ZrNbC (P4/nmm), spin-orbit: if heavy / r²SCAN with the coupling to phonons / Sommerfeld coefficient γ (r2SCAN, SOC-corrected where applicable) 8.32 mJ/(mol K²)
Lu2CrSbO7 (C2/c) / r²SCAN+U / modulus of rigidity (G) 112 GPa / tensile modulus 281 GPa
half-Heusler LiMgP / r²SCAN+rVV10 / heat of formation -0.89 eV per atom
Tl2Sr2O5 (Cmc21) / r2SCAN / atomic volume 15.7 Å^3/atom
Ac2Ge2O7 (P-1) / HSE06 / computed band gap 5.14 eV
TiMoRe2 (Fm-3m) / r2SCAN / volumetric mass density 14.23 g/cm³ / E_hull (compound itself excluded from the hull) -30 meV/atom / cohesive energy of the solid 6.69 eV per atom / density of states at the Fermi level 0.32 per eV per atom
TlCo4NbO7 (P63mc) / r²SCAN+U / net spin moment 0.00 Bohr magnetons per atom
AgScS2 (Fd-3m) / r2SCAN / computed lowest direct bandgap 1.88 eV
Cs2In2O3 (Pnc2) / r²SCAN+rVV10 / modulus of rigidity (G) 21 GPa / tensile modulus 56 GPa
RhSCl (P-3m1) / vdW-DF-cx / net spin moment 0.00 Bohr magnetons per atom
YScO3 (R-3), (11-20) surface / r²SCAN+rVV10 / γ_surf 1.53 J m⁻²
NaInSb3As (Pnma) / r2SCAN / compression modulus 26 GPa
Na3Ti4O8 (R-3m) / r2SCAN / atomic volume 11.3 Å^3/atom
α-Li2O / HSE06 / computed lowest direct bandgap 7.16 eV
BaSrAu3 (Cmcm) / r2SCAN / heat of formation -0.82 eV per atom
MgSi16O32 (P2/m) / r2SCAN / net spin moment 0.00 Bohr magnetons per atom